First-principles data

- bare Al(111), ordered monolayer of the alkyne C10H18 (R-C≡CH → RCC* + ½ H2, R = octyl), 4.15 molecules per nm², 2 per cell: r2SCAN+rVV10 on rev-vdW-DF2 geometries (remark: not checked against measurements) work function Φ of the uncoated substrate 4.15 eV
- clean tungsten (110) surface, ordered monolayer of the carboxylic acid C7HF5O2 (R-COOH → RCOO* + ½ H2, R = pentafluorophenyl), 2.83 molecules per square nanometre, with 1 in the computational cell: r2SCAN+rVV10 on rev-vdW-DF2 geometries (remark: not checked against measurements) work function Φ of the uncoated substrate 5.03 eV
- pristine RuO2(110), ordered monolayer of the amine C6H7N (R-NH2 → RNH2*, R = phenyl), 2.55 molecules per square nanometre, with 1 in the computational cell: r2SCAN+rVV10 on rev-vdW-DF2 geometries (remark: not checked against measurements; r2SCAN+rVV10's magnetism here may be an artefact) work function Φ of the uncoated substrate 5.61 eV
- clean copper (100) surface, ordered monolayer of the carboxylic acid C8H8O2 (R-COOH → RCOO* + ½ H2, R = benzyl), 5.26 molecules per square nanometre, with 2 in the computational cell: optB88-vdW on rev-vdW-DF2 geometries (remark: not checked against measurements; noisy by about 0.05 eV) work function Φ of the uncoated substrate 4.83 eV
- bare Ag(111), ordered monolayer of the carboxylic acid C13H23F3O2 (R-COOH → RCOO* + ½ H2, R = 12,12,12-trifluorododecyl), 3.47 molecules per nm², 1 per cell: optB88-vdW on rev-vdW-DF2 geometries (remark: not checked against measurements; noisy by about 0.05 eV) work function Φ of the uncoated substrate 4.82 eV
- bare CoSi2(111), ending in a Si-Co-Si trilayer, ordered monolayer of the amine C4H11N (R-NH2 → RNH2*, R = butyl), 5.47 molecules per square nanometre, with 2 in the computational cell: rev-vdW-DF2 (remark: not checked against measurements) work function Φ of the uncoated substrate 5.31 eV
- clean palladium (111) surface, ordered monolayer of the phosphonic acid C18H39O3P (R-PO(OH)2 → RPO3H* + ½ H2, R = octadecyl), 3.81 molecules per square nanometre, with 1 in the computational cell: optB88-vdW on rev-vdW-DF2 geometries (remark: not checked against measurements; r2SCAN+rVV10's magnetism here may be an artefact; noisy by about 0.05 eV) work function Φ of the uncoated substrate 5.58 eV
- clean β-Mo2N-structure W2N(001), tetragonal phase, ordered monolayer of the thiol C12H26S (R-SH → RS* + ½ H2, R = dodecyl), 5.46 molecules per square nanometre, with 1 in the computational cell: BEEF-vdW on rev-vdW-DF2 geometries (remark: not checked against measurements) work function Φ of the uncoated substrate 4.18 eV
- clean cobalt (0001) surface, ordered monolayer of the phosphonic acid C6H6F9O3P (R-PO(OH)2 → RPO3H* + ½ H2, R = 1H,1H,2H,2H-perfluorohexyl), 2.72 molecules per square nanometre, with 1 in the computational cell: optB88-vdW on rev-vdW-DF2 geometries (remark: not checked against measurements; noisy by about 0.05 eV) work function Φ of the uncoated substrate 5.23 eV
- bare θ-TaN(0001), Ta termination, ordered monolayer of the phosphonic acid C10H6F17O3P (R-PO(OH)2 → RPO3H* + ½ H2, R = 1H,1H,2H,2H-perfluorodecyl), 2.69 molecules per square nanometre, with 1 in the computational cell: optB88-vdW on rev-vdW-DF2 geometries (remark: not checked against measurements; noisy by about 0.05 eV) work function Φ of the uncoated substrate 5.27 eV
- bare Au(111), ordered monolayer of the carboxylic acid C12H25NO2 (R-COOH → RCOO* + ½ H2, R = 11-aminoundecyl), 3.92 molecules per nm², 2 per cell: optB88-vdW on rev-vdW-DF2 geometries (remark: not checked against measurements; noisy by about 0.05 eV; without the herringbone reconstruction) work function Φ of the uncoated substrate 5.50 eV